DFT results

anti-B-sesquioxide-type Mg₃N₂ by r2SCAN → NN Mg–N separation 2.02 Å
CaRhIn4 (Pmma) by r2SCAN → G 38.3 GPa, E-modulus 96.8 GPa, Poisson ratio (ν) 0.26, volumetric mass density 7.24 g/cm3, bulk modulus −V(∂P/∂V) 68.1 GPa, elastic anisotropy index Aᵁ 0.25
Ca₆OSn₂ (P-3m1) by r2SCAN → NN Ca–O separation 2.39 Å, NN Ca–Sn separation 3.46 Å
Au₂PSbSr₂ (P-6m2), 121Sb Mössbauer spectrum by r2SCAN+rVV10 → δ(Sb) relative to InSb 1.75 mm/s, Mössbauer quadrupole coupling of antimony 6.27 mm/s, V_zz at the Sb nucleus -14.3 ×10²¹ V/m², antimony electric field gradient (EFG) asymmetry parameter 0.00
FMnSbSr (P4/nmm) by r2SCAN → m_h* (ab plane) 0.37 m_0
HfK₂MnSe₄ (P2/m) by r2SCAN+rVV10 shifted to the HSE06 gap → refractive index (589 nm, nearly ⊥ ab plane) 2.49, n (E ∥ b, λ = 589 nm) 3.04, 589 nm refractive index along an indicatrix axis inclined at 6° to a 3.26
Fe₃Si₂Y (P6₃/mmc) by r2SCAN → mean Bader charge on yttrium atoms 1.70 e, mean Bader charge on iron atoms -0.15 e, mean Bader charge on silicon atoms -0.63 e
Hf₃N₆ScZr₂ (C2/m) by r2SCAN → NN Hf–N separation 2.20 Å, NN Sc–N separation 2.26 Å, NN Zr–N separation 2.31 Å
Ba₄GeSn (C2/c) by HSE06 → calculated band gap 0.00 eV
B₃NaO₇Se (P2₁/c) by r2SCAN → average electron effective mass 11.00 m_0
BeCaHSb (P3m1) by r2SCAN shifted to the HSE06 gap → n(0) 2.95, high-frequency dielectric constant 8.68, refractive index n (λ = 589 nm) 3.32, double refraction at long wavelengths 0.247, birefringence Δn at 589 nm 0.357, direct optical absorption onset E_onset at 1 μm⁻¹ 2.51 eV
ClCu₂O₈Pb₂RuSr₂ (P4/mmm) by r2SCAN+U → Ru quadrupolar coupling magnitude 171 MHz, maximum ruthenium nuclear quadrupole resonance (NQR) frequency 51.4 MHz, V_zz at the Cl nucleus 2.72 ×10²¹ V/m², chlorine electric field gradient (EFG) asymmetry parameter 0.00, Cl quadrupolar coupling magnitude 5.37 MHz, maximum chlorine nuclear quadrupole resonance (NQR) frequency 2.68 MHz
AcFeHP (P4/nmm) by r2SCAN → optical dielectric constant (real part, 633 nm) 6.6, Im(ε) at 633 nm 12
Al₄Ca₂MgPt₃ (P-4m2) by r2SCAN → calculated band gap including spin-orbit coupling 0.00 eV
Rh₃TiZn₂ (Cmmm) by r2SCAN → Fermi-level density of states 0.27 per eV per atom
FeInPd₄ (C2/m) by r2SCAN → Fermi-level density of states 0.53 per eV per atom
K₂Se₄SiZn (Fddd) by r2SCAN+rVV10 → volume 28.1 A^3/atom
C₁₇H₁₃NO₃ (P-1) by r2SCAN+rVV10 → ΔE_f -0.14 eV per atom
Ag₂Bi (Fd-3m) by r2SCAN → K_0 80 GPa
ScSn₂YZn₂ (P6₃/mmc) by r2SCAN → ε″ (interband, 3 eV) 15, ε″ (interband, 5 eV) 9.4
Al₂Au₂Zr (P4/nmm) by r2SCAN → ε″ (interband, 0.5 eV) 51, ε″ (interband, 0.75 eV) 40, ε″ (interband, 1 eV) 26, ε″ (interband, 1.25 eV) 17, ε″ (interband, 1.5 eV) 18, ε″ (interband, 2 eV) 16
Cd₂Cl₆KRb (Cmcm) by r2SCAN+rVV10 → K quadrupolar coupling magnitude 2.01 MHz, maximum potassium nuclear quadrupole resonance (NQR) frequency 1.01 MHz, V_zz at the Cd nucleus -11.3 ×10²¹ V/m², cadmium electric field gradient (EFG) asymmetry parameter 0.99
AlCa₂MnO₆ (P2₁/c) by HSE06 → calculated band gap 0.00 eV
C₂₄H₂₄N₁₀O₂Pd (P-1) by r2SCAN+rVV10 shifted to the HSE06 gap → n(0) 1.86, high-frequency dielectric constant 3.45, refractive index n (λ = 589 nm) 1.92, double refraction at long wavelengths 0.425, birefringence Δn at 589 nm 0.489, Abbe number V_d 16
Ca₂O₆RuY (Pc) by r2SCAN → electron effective mass for density of states calculations 9.1 m_0, effective conduction band density of states (300 K) 6.9e+20 per cm³, energy separation to the next conduction band of the same spin 0.00 eV, hole effective mass 12 m_0, hole DOS effective mass 11 m_0, N_V (300 K) 9.1e+20 per cm³
O₂Ti₃ (R-3c) by r2SCAN (remark: metallic, and in good metals electrons carry most of the heat) → electronic thermal conductivity from the Wiedemann–Franz law at room temperature 10 W/(m K), ratio of bulk to shear moduli (K/G) 1.80, longitudinal speed of sound 8.46 km/s, v_t 4.78 km/s, Debye velocity 5.32 km/s, Debye characteristic temperature 710 K, minimum lattice thermal conductivity κ_min 2.0 W/(m K)
Ba₃IrSr₆ (Cmcm) by r2SCAN → ΔE_f -0.09 eV per atom
Ba₂CuGe₂Si (Fmmm) by r2SCAN → Ge 4p orbital occupancy per atom 3.5, mean energy of the filled germanium 4p states measured from the Fermi level -2.44 eV, Si 3p orbital occupancy per atom 3.4, mean energy of the filled silicon 3p states measured from the Fermi level -2.53 eV
Au4Zn2AlSn (R-3m) by r2SCAN → ΔE_f -0.15 eV per atom
C₁₅H₁₅Hf (P6₃/m) by r2SCAN+rVV10 → average electron effective mass 4.60 m_0
Cl₃KPd (C2/m) by r2SCAN+rVV10 shifted to the HSE06 gap → direct optical absorption onset E_onset at 1 μm⁻¹ 3.47 eV, calculated absorption threshold measured from the band-gap energy 0.41 eV, direct optical absorption onset E_onset at 10 μm⁻¹ 4.35 eV, optical absorption coefficient for vertical transitions at a wavelength of 589 nm 0.00 per μm, ideal solar cell efficiency for a 0.5 μm thick absorber with direct absorption only 1.6 %
AlCr₆Ga (Pm-3) by r2SCAN → G 70.9 GPa, E-modulus 168 GPa, Poisson ratio (ν) 0.19, volumetric mass density 5.88 g/cm3, bulk modulus −V(∂P/∂V) 90.1 GPa, elastic anisotropy index Aᵁ 0.00